When VMoNbS6 (space group Cm) (+2% biaxial strain in the (001) plane, other dimensions held) is calculated with HSE06+D3(BJ) (remark: doubtful), the calculated energy band gap is 0.28 eV.